Calculated properties

Formula	Case	Method	Remark	Result
clean Cu(100) surface	reaction Hf(NMe2)4 → Hf(NMe2)3* + NMe2* (Hf(NMe2)4 = tetrakis(dimethylamido)hafnium) at a full inhibitor layer of aniline (bound by aniline → C6H6N* + ½ H2; 3.9 per nm²), 1.01 nm² cell	r2SCAN+rVV10	an unconfirmed saddle; the inhibitors move aside, over an unknown barrier	q_Bader of the reacting Cu atom at the transition state 0.23 e; q_Bader of the reacting Hf atom at the transition state 2.34 e; q_Bader of the reacting N atom at the transition state -1.13 e
amorphous SiO2 with 4.1 OH per 100 Å² of surface	bis(1-dimethylamino-2-propoxo)nickel adsorbed, 1.45 nm² cell	transition-state theory on optB88-vdW//r2SCAN+rVV10	not checked against measurements; one patch of a glass that a learned potential made; the slab has a lower form	Arrhenius activation energy of molecular desorption at 250 °C 2.16 eV; log10 k_des (k_des in s⁻¹) for desorption of the intact molecule at 150 °C -6.6; log10 k_des (k_des in s⁻¹) for desorption of the intact molecule at 250 °C -1.7; log10 k_des (k_des in s⁻¹) for desorption of the intact molecule at 350 °C 1.6; log10 k_des (k_des in s⁻¹) for desorption of the intact molecule at 450 °C 4.0
bare W(110)	tetrakis(dimethylamido)hafnium adsorbed on a full inhibitor layer of CF3C2H4SH (bound by CF3C2H4SH → C3H4SF3* + ½ H2; 6.1 per nm²), 1.48 nm² cell	r2SCAN+rVV10	not checked against measurements	molecular adsorption energy, E(surface + molecule) − E(surface) − E(molecule) -0.60 eV
Mo(110)-(2×1)-O (0.5 ML, threefold hollow sites)	reaction [C4H9S]* + MoO2Cl2 → Cl* + [C4H9S]MoO2Cl at a full inhibitor layer of butanethiol (bound by BuSH → C4H9S* + ½ H2; 5.0 per nm²), less one molecule per cell,, 1.82 nm² cell, gas at 10 Pa	transition-state theory on rev-vdW-DF2//r2SCAN+rVV10	not checked against measurements; from a constrained structure, not a true saddle; the products lie above the transition state; the reference layer relaxed to a lower form; the separated products may be too high; the top may be a constrained point on the way into the layer; with estimated vibrations	log10 of the net turnover frequency in s⁻¹ at 250 °C, neglecting competing reactions -2.3; log10 of the net turnover frequency in s⁻¹ at 400 °C, neglecting competing reactions -0.6; log10 of the net turnover frequency in s⁻¹ at 550 °C, neglecting competing reactions 0.4
clean (100)-oriented TiN surface	reaction 2 PC6H6O3* → PC6H6O2* + PC6H5O3* + HO* at a full inhibitor layer of phenylphosphonic acid (bound by PhPO3H2 → PC6H6O3* + ½ H2; 4.5 per nm²), 1.78 nm² cell	r2SCAN+rVV10	this method missed its lab check on layers' densities and losses; other bonds change too; the products may lie far above their lowest places	ΔE_rxn (adsorbed products) 1.54 eV
amorphous Al2O3 with 7.2 F per nm²	tetrakis(dimethylamido)hafnium adsorbed on a full inhibitor layer of aniline (bound by aniline → aniline*; 0.9 per nm²), 1.11 nm² cell	ωB97M-V//r2SCAN+rVV10	not checked against measurements; one patch of a glass that a learned potential made; the slab has a lower form	molecular adsorption energy, E(surface + molecule) − E(surface) − E(molecule) -1.76 eV
amorphous HfO2 with 6.7 × 10¹⁴ F atoms/cm²	reaction Mo(CO)6 → Mo(CO)5* + CO, 1.19 nm² cell	r2SCAN+rVV10	this method missed its lab check on barriers; includes a rearrangement of the surface; one patch of a glass that a learned potential made; the slab has a lower form	activation barrier from the adsorbed state 1.39 eV
amorphous MoO3 with 4.1 OH per nm² (a model of molybdenum's native oxide)	reaction O-[C4H12NSi]* + Ru(EtCp)2 → O-Ru(EtCp)* + [C4H12NSi]EtCp (Ru(EtCp)2 = bis(ethylcyclopentadienyl)ruthenium) at a full inhibitor layer of bis(dimethylamino)dimethylsilane (bound by SiMe2(NMe2)2 + H* → SiC4H12N* + C2H7N; 2.0 per nm²), less one molecule per cell,, 1.46 nm² cell, gas at 10 Pa	transition-state theory on HSE06-D3(BJ)//r2SCAN+rVV10	not checked against measurements; from a constrained structure, not a true saddle; its electronic state is in doubt; one patch of a glass that a learned potential made; the adsorbed precursor is ionized, so this holds only at about one per cell; with estimated vibrations	log10 of the net turnover frequency in s⁻¹ at 150 °C, neglecting competing reactions -36.0; log10 of the net turnover frequency in s⁻¹ at 250 °C, neglecting competing reactions -29.3; log10 of the net turnover frequency in s⁻¹ at 350 °C, neglecting competing reactions -24.7